r²SCAN predicts that LaTa2Ir2 (space group I4/mmm) has a lattice parameter along the a axis of 4.458 angstrom and a c-axis length of 10.70 angstrom.
r2SCAN+SOC predicts that an Ag-for-Cu substitution in CuAuCa₂ (space group P4/mmm) (1 in 8) has a D(E) averaged from about 0.4 eV below to about 0.4 eV above EF of 0.589 states/eV per atom.
LDA predicts that a Hf-for-Ti substitution in In₅Ti₂ (space group P4/mbm) (1 in 8) has a D(E) averaged from about 0.4 eV below to about 0.4 eV above EF of 0.681 states/eV per atom.
HSE06 gives the (100) surface of ScGeO (space group P4/nmm) (7.4 Å film) an E_vac − EF of 3.95 eV.
HISS+SOC predicts that a two-dimensional (2D) nanosheet of ordered Hf₀.₅Zr₀.₅STe (space group P2/m) (3 layers) has a theoretical band-gap energy of 0.00 eV.
r²SCAN predicts that a (100)-oriented MgSbSe₂Br surface (space group C2/m) (13.0 Å film) has an ionisation energy of 5.62 eV.
rev-vdW-DF2 predicts that a neutral Br monovacancy (2-fold site) in SnBr₂ (space group Pnma) (24-atom cell, Sn-rich) has an E_form of 1.38 eV.
HSE12 predicts that a (110)-oriented ordered AlP₀.₅Sb₀.₅ surface (space group I4̄2d) (4.1 Å film) has an ionisation energy of 6.15 eV.
PBEsol predicts that Pb substituting for Ga in LaYPd5Ga2 (space group P4/mmm) (1 in 8) has a ΔE_sub of 1.36 eV.
PBEsol predicts that Y₃Se₂ (space group R3̄c) has a lattice parameter along the a axis of 6.839 angstrom, a c-axis length of 19.49 angstrom, a crystal density of 5.358 g/cc, a mean NN distance of 2.766 angstrom and a smallest interatomic separation of 2.766 angstrom.
HSE06 gives a Ga-for-B substitution in Cu₂Rh₄Sc₂B (space group I4/mmm) (1 in 4) a D(E) averaged from about 0.4 eV below to about 0.4 eV above EF of 0.200 states/eV per atom.
HSE06 gives a neutral Mg-on-Hg antisite (site 2 of 2) in HgCdMgTe₃ (space group P4̄m2) (24-atom cell, from the pure elements) (remark: doubtful: it includes the strain energy of another functional's geometry) an E_form of -1.50 eV.
PBEsol gives Al₃Pt₂Y (space group P6/mmm) a D(E) averaged from about 0.4 eV below to about 0.4 eV above EF of 0.393 states/eV per atom.
PBEsol gives a (110) film of MoRu3Si2 (about 8 Å thick (on the ordered crystal's own axes)) a theoretical band-gap energy of 0.00 eV.
AM05 predicts that a Hf-for-Nb substitution in NiCo₄Nb (space group F4̄3m) (1 in 4) (remark: doubtful: it includes the strain energy of another functional's geometry) has a ΔE_sub of -0.64 eV.
r²SCAN predicts that the (10-10) surface of In5Bi (space group R32) (6.6 Å film) (remark: doubtful: the cells may differ in a second way, such as a distortion that only some of them made, so their differences needn't come from the stated change) has a D(E) averaged from about 0.2 eV below to about 0.2 eV above EF of 0.389 states/eV per atom.
r2SCAN+SOC gives the neutral B interstitial in CsCl-type TlLa (space group Pm3̄m) (32-atom cell, La-rich) (remark: doubtful: it includes the strain energy of another functional's geometry) an E_form of 1.12 eV.
OFR2 gives LuLaO₃ (space group R3̄) a V/N of 15.2 Å^3/atom.
HISS gives Cu2TeBr6 (space group R-3) (remark: doubtful) a CBM effective mass of 0.77 m_e.
HSE06 gives a (110)-oriented In₃Se₂S₂ surface (space group C2/m) (7.4 Å film) (remark: doubtful: it includes the strain energy of another functional's geometry) a specific surface energy of 0.43 J/m2.
PBEsol predicts that a Rh-for-Ta substitution in Ta₂O₅ (space group Cmmm) (1 in 12) has a theoretical E_LUMO − E_HOMO of 0.373 eV.
optB88-vdW predicts that a neutral Zr monovacancy in Zn₄FeZr (space group F4̄3m) (24-atom cell) has a total magnetic moment per cell of 3.999 μB and a max. atomic spin moment ms of 1.761 μB.
PET-OMat-S (machine-learned potential) predicts that a neutral Te-on-Sn antisite in ordered PbSnSe₁.₅Te₀.₅ (space group Pmmm) (32-atom cell, from the pure elements) has an E_form of 1.19 eV.
PBEsol gives La substituting for Y in tetragonal YC2 (space group I4/mmm) (1 in 8) a D(E) averaged from about 0.4 eV below to about 0.4 eV above EF of 0.265 states/eV per atom.
LDA gives a neutral Cd monovacancy (next to 1 Se and 3 Te) in ordered Cd₀.₈Hg₀.₂Se₀.₂Te₀.₈ (space group Cm) (30-atom cell, from the pure elements) (remark: doubtful: it includes the strain energy of another functional's geometry) an E_form of 2.67 eV.
r²SCAN gives a Zn-for-Cu substitution in CuAgO₂ (space group P6₃/mmc) (1 in 8) a lattice parameter along the a axis of 2.973 angstrom, a c-axis length of 12.28 angstrom, an average of the 6 shortest interatomic distances from the doping site of 2.037 angstrom and a lattice volume change on a per-atom basis of 0.463 %.
r²SCAN gives a (001)-oriented IrMoTi₃ surface (space group Cmcm) (6.6 Å film) a mean NN distance of 2.598 angstrom, a film thickness measured between the outermost atomic centers of 4.366 angstrom and a smallest interatomic separation of 2.559 angstrom.
TPSS predicts that an Ag-for-Pt substitution in Al₃Pd₃PtSi (space group R3) (1 in 4) (remark: doubtful: it includes the strain energy of another functional's geometry) has a ΔE_sub of 2.19 eV.
r2SCAN+SOC predicts that a neutral Zr monovacancy in Zr₂Hf (space group P6/mmm) (36-atom cell, Zr-rich) (remark: doubtful: it includes the strain energy of another functional's geometry) has an E_form of 2.15 eV.
r2SCAN+D3(BJ) predicts that a neutral native Cs interstitial in PdIrCs₂O₆ (space group P3̄m1) (30-atom cell, from the pure elements) (remark: not the ground state; doubtful: it includes the strain energy of another functional's geometry) has an E_form of -0.20 eV.
vdW-DF3-opt2 gives a (010)-oriented Sc₄BBrCl₄ surface (space group C2/m) (5.3 Å film) a D(E) averaged from about 0.2 eV below to about 0.2 eV above EF of 0.767 states/eV per atom.
PBEsol gives a Bi-for-As substitution in FeLiAs₂O₇ (space group C2) (1 in 6) (remark: doubtful) a ΔE_sub of 2.14 eV.